Simulation summary

crystal & space group & case & theory & remark & result \\
\hline
zinc molybdenum oxide ZnMoO$_{4}$ & C2/c, no. 15 & free-standing 2D crystal, 1-layer & r2SCAN+rVV10 & - & formation energy -1.93 eV per atom \\
Ga$_{6}$SbAs$_{5}$ & P31m, no. 157 & - & DFT-PBEsol & - & calculated gap between filled and empty levels 0.107 eV \\
AgSbS$_{2}$ & P2/c, no. 13 & (001) surface, 5.4 Å thick & HSEsol & - & electron affinity 4.18 eV \\
La5PtZn4 & P4/mmm & (110) surface, 7.8 Å film & DFT-r2SCAN & doubtful: the cells may differ in a second way, such as a distortion that only some of them made, so their differences needn't come from the stated change & surface energy 0.85 J/m² \\
Pb$_{4}$SnSSe$_{4}$ & I4/m, no. 87 & (100) surface, 9.5 Å thick & MS-B86bl & - & ionization energy 4.45 eV \\
antifluorite Li$_{2}$S & - & (110) surface, 10.1 Å thick & LDA (VWN) & doubtful: it includes the strain energy of another functional's geometry & surface energy 0.63 J/m² \\
SrFe2ZrO6 & Pmn21 & - & DFT-r2SCAN & not the ground state & density of states within about 0.4 eV of the Fermi level 0.267 states/eV per atom; spin polarisation near the Fermi level -43.38 %; largest spin moment on one atom 4.092 μB \\
calcium magnesium fluoride CaMgF$_{4}$ & - & film, in (001) orientation,, thickness: approx. 8 Å, indexing: ordered cell, substitution: Br for outermost F & DFT-HSE06 & - & calculated smallest direct gap 5.831 eV \\
MgH4O2Br2 & C2/m & neutral Ar interstitial, 27-atom cell, from the pure elements & DFT-r2SCAN & doubtful: it includes the strain energy of another functional's geometry & formation energy 0.82 eV \\
TiNb$_{2}$Ru$_{6}$Al$_{3}$ intermetallic & Immm, no. 71 & (001) surface, 12.9 Å thick & HSE12s & - & density of states within about 0.2 eV of the Fermi level 0.260 states/eV per atom \\
Nb4Co4SiGe3 & P-43m & - & OFR2 & - & energy of mixing from NbCoGe and NbCoSi in the F-43m structure 0.196 meV/atom \\
Sb$_{4}$Te$_{2}$Se & C2/m, no. 12 & neutral missing Te atom (site 1 of 2), 42-site supercell & HSE06+D3(BJ) & - & calculated gap between filled and empty levels 0.000 eV \\
Ti$_{8}$Al intermetallic & I4/mmm, no. 139 & (001) surface, 7.9 Å thick & DFT-HSE06 & doubtful: it includes the strain energy of another functional's geometry & surface energy 1.87 J/m² \\
silver tantalum niobium oxide Ag$_{4}$TaNb$_{3}$O$_{12}$ & Im-3m, no. 229 & - & r2SCAN+rVV10 & - & calculated band gap 1.95 eV \\
NbIr$_{2}$Rh intermetallic & P4/mmm, no. 123 & neutral Ir on the Nb site, relative to the pure elements, supercell of 32 atoms & DFT-PBEsol & - & formation energy 3.32 eV \\
silver copper oxide AgCu$_{2}$O$_{4}$ & C2/c, no. 15 & Zn atom occupying a Cu lattice site, 1 out of 8 & r2SCAN+SOC & doubtful: it includes the strain energy of another functional's geometry & substitution energy -0.66 eV \\
zinc telluride ZnTe & F-43m, no. 216 & W atom occupying a Zn lattice site, 1 out of 16 & r2SCAN+rVV10 & - & substitution energy 4.87 eV \\
MoVS$_{3}$Te & P-6m2, no. 187 & neutral S on the Te site, 36-site supercell & PBEsol+DMFT & - & largest lasting moment of a d shell in the paramagnet 0.550 μB; largest instantaneous moment of a d shell 1.838 μB \\
ZrTeS$_{2}$ & Pm, no. 6 & - & LAK & doubtful: it includes the strain energy of another functional's geometry & formation energy -1.08 eV per atom \\
K$_{2}$HgSeTe & P2$_{1}$/m, no. 11 & - & r2SCAN-L & doubtful: it includes the strain energy of another functional's geometry & formation energy -0.87 eV per atom \\
Hf$_{3}$TaRu$_{2}$ intermetallic & P4/mmm, no. 123 & W atom occupying a Hf lattice site (13-fold site), 1 out of 12 & DFT-PBEsol & - & density of states within about 0.4 eV of the Fermi level 0.614 states/eV per atom \\
Cd$_{2}$SnGeP$_{4}$ & I-4, no. 82 & (100) surface, 5.8 Å thick & DFT-PBEsol & - & electron affinity 3.93 eV \\
ruthenium germanide Ru$_{2}$Ge$_{3}$ & I4/mmm, no. 139 & - & DFT-PBEsol & - & magnetic moment 0.17 μB per atom \\
lanthanum nickel platinum germanide La$_{2}$Ni$_{3}$PtGe$_{4}$ & C222, no. 21 & - & DFT-r2SCAN & - & density of states within about 0.4 eV of the Fermi level 0.580 states/eV per atom \\
La$_{3}$Cu$_{2}$Zn$_{7}$ intermetallic & C2/m, no. 12 & (100) surface, 13.2 Å thick & DFT (LDA) & - & work function 3.39 eV \\
manganese cobalt cadmium silicide MnCoCdSi & P4mm, no. 99 & (110) surface, 7.8 Å thick & DFT (LDA) & - & density of states within about 0.2 eV of the Fermi level 0.761 states/eV per atom; spin polarisation near the Fermi level -17.91 %; largest spin moment on one atom 2.846 μB \\
Y$_{3}$Al$_{2}$ intermetallic & P4/mbm, no. 127 & neutral missing Y atom (4-fold site), 30-site supercell & r2SCAN+SOC & - & density of states within about 0.4 eV of the Fermi level 1.030 states/eV per atom \\
rubidium platinum arsenide Rb$_{4}$PtAs$_{2}$ & R-3m, no. 166 & (11-20) surface, 5.8 Å thick & MS-B86bl & - & density of states within about 0.2 eV of the Fermi level 1.114 states/eV per atom \\
cerium indium germanide Ce$_{2}$InGe$_{2}$ & P4/mbm, no. 127 & - & DFT (LDA) & doubtful: it includes the strain energy of another functional's geometry & formation energy -0.61 eV per atom \\
cobalt chromium phosphide CoCrP$_{2}$ & P2$_{1}$/m, no. 11 & (010) surface, 9.2 Å thick & DFT-r2SCAN & doubtful: it includes the strain energy of another functional's geometry & surface energy 1.84 J/m² \\
(100)-oriented Ag2 Be1 Sn1 Te4 surface & No. 121 & 15.1 Å film & DFT-r2SCAN & - & ionization energy 4.98 eV \\
Si2S3 & R-3 & - & AK13 & - & electron effective mass 0.82 electron masses \\